When a Mo_Hf center in HfZr4Zn5 (space group P4/mmm) (1 in every 4 substituted) is calculated with vdW-DF2 (remark: doubtful: it includes the strain energy of another functional's geometry), the substitutional energy is 1.49 eV.

We ran MACE-MPA-0 (machine-learned potential) on a Sb_P center in Cu3PSe4 (space group I-42m) (1 in every 5 substituted) and found that its substitutional energy is -0.10 eV.

When a Cd_Sn center in Cu2ZnSnS4 (space group I-4) (1 in every 4 substituted) is calculated with r2SCAN+D3(BJ)-ATM, the substitutional energy is 0.39 eV.

We ran r2SCAN+rVV10 on a Sb_Ta center (site 1 of 2) in Ta2WMoS8 (space group P3m1) (1 in every 6 substituted) and found that its substitutional energy is 5.23 eV.

We ran DFT (PBEsol) on a Sn_Zr center (site 1 of 4) in HfZr4TiN6 (space group P3m1) (1 in every 16 substituted) and found that its substitutional energy is 6.40 eV.

When N substituting for O (site 1 of 6) in La3LuO6 (space group Pm) (1 in 18) is calculated with r2SCAN meta-GGA, the substitutional energy is 5.45 eV.

We ran HSE06 hybrid DFT on a Na_Zr center in L12 ZrRh3 (1 in every 8 substituted) (remark: doubtful) and found that its substitutional energy is 5.03 eV.

We ran rMS-RPBEl on Ag substituting for Co in Co2AlSi2 (space group P-3m1) (1 in 12) (remark: doubtful: it includes the strain energy of another functional's geometry) and found that its substitutional energy is 2.39 eV.

When Cl substituting for S (next to 1 Ag, 2 Y and 1 Zr) in YAgZrS4 (space group Imma) (1 in 16) is calculated with PET-OMat-S (machine-learned potential), the substitutional energy is -0.71 eV.

When an In_Cu center (site 1 of 2) in Cu2ZnSnO4 (space group Pmm2) (1 in every 8 substituted) is calculated with SevenNet-l3i5 (machine-learned potential) (remark: doubtful: it includes the strain energy of another functional's geometry), the substitutional energy is -1.15 eV.

We ran DFT-LDA on a Ba_K center (site 2 of 2) in K2PbHgCl6 (space group R3) (1 in every 6 substituted) (remark: doubtful: it includes the strain energy of another functional's geometry) and found that its substitutional energy is -1.44 eV.

When an In_Sn center in D019 Mn3Sn (1 in every 6 substituted) is calculated with BEEF-vdW (remark: doubtful: it includes the strain energy of another functional's geometry), the substitutional energy is 0.16 eV.

When an Y_Au center in Au (1 in every 27 substituted) is calculated with PET-MAD-S 1.6 (machine-learned potential), the substitutional energy is -2.72 eV.

We ran DFT (PBEsol) on a Pt_Ti center (3-fold site) in Ti8C5 (space group R-3m) (1 in every 16 substituted) and found that its substitutional energy is 1.03 eV.

We ran r2SCAN meta-GGA on an Al_Co center (5-fold site) in YCo2Ge2 (space group Cmme) (1 in every 12 substituted) and found that its substitutional energy is 0.38 eV.

We ran DFT (PBEsol) on Al substituting for Si (next to 3 Ge and 1 Si) in SiGe (space group Cm) (1 in 18) and found that its substitutional energy is 0.59 eV.

When a N_O center (site 1 of 3) in Sr2CoReO6 (space group P2_1/c) (1 in every 24 substituted) is calculated with DFT (PBEsol) (remark: not the ground state), the substitutional energy is 2.53 eV.

We ran r2SCAN meta-GGA on a Hg_Ga center (site 4 of 5) in InGa5As3Sb3 (space group P1) (1 in every 20 substituted) (remark: doubtful) and found that its substitutional energy is 1.20 eV.

When a Cu_Mg center in trirutile-type MgTa2O6 (1 in every 4 substituted) is calculated with DFT (PBEsol), the substitutional energy is 5.35 eV.

We ran r2SCAN+SOC on an Al_Pt center (next to 1 Au, 10 Pt and 1 Sn) in Pt4AuSn (space group P2_1/m) (1 in every 16 substituted) (remark: doubtful: it includes the strain energy of another functional's geometry) and found that its substitutional energy is -1.93 eV.

We ran optB88-vdW on Cd substituting for Ga (4-fold site) in La2Pd4Ga3Si (space group C222) (1 in 9) (remark: doubtful: it includes the strain energy of another functional's geometry) and found that its substitutional energy is 0.58 eV.

We ran r2SCAN meta-GGA on Bi substituting for Ti in MgTi2O5 (space group C2/c) (1 in 12) and found that its substitutional energy is 8.06 eV.

We ran r2SCAN meta-GGA on an As_Ge center in CaYPd5Ge2 (space group P4/mmm) (1 in every 8 substituted) and found that its substitutional energy is -0.31 eV.

We ran r2SCAN meta-GGA on Ca substituting for Y (next to 1 Sn, 6 Y and 7 Zn) in Y4Zn3Sn (space group R-3m) (1 in 16) and found that its substitutional energy is 0.30 eV.

When a Br_Te center (next to 3 Cd and 1 Mg) in Mg3Cd3S4Te2 (space group P3m1) (1 in every 8 substituted) is calculated with PBEsol+D3(BJ) (remark: doubtful: it includes the strain energy of another functional's geometry), the substitutional energy is -0.60 eV.

We ran HSE06 hybrid DFT on a Cd_Si center in β-Sr2SiO4 (1 in every 4 substituted) (remark: doubtful: two programs disagree under PBEsol) and found that its substitutional energy is 11.28 eV.

We ran DFT (PBEsol) on S substituting for O (site 1 of 9) in breyite (CaSiO3) (space group P-1) (1 in 36) and found that its substitutional energy is 3.93 eV.

We ran DFT (PBEsol) on a Pt_Be center in zincblende BeTe (1 in every 16 substituted) (remark: doubtful) and found that its substitutional energy is 1.94 eV.

We ran r2SCAN meta-GGA on a Lu_Sc center in ScNi2Al2 (space group P4/nmm) (1 in every 8 substituted) and found that its substitutional energy is -0.18 eV.

When Ta substituting for Ca (8-fold site) in Ca3Ir2Si4 (space group C2/m) (1 in 9) is calculated with DFT (PBEsol), the substitutional energy is 1.92 eV.

When a W_Cu center in CuO (space group P4_2/mmc) (1 in every 16 substituted) is calculated with r2SCAN meta-GGA, the substitutional energy is -0.44 eV.

When Sn substituting for In in MgHf4InC2 (space group P-6m2) (1 in 4) is calculated with HSE06 hybrid DFT, the substitutional energy is -0.32 eV.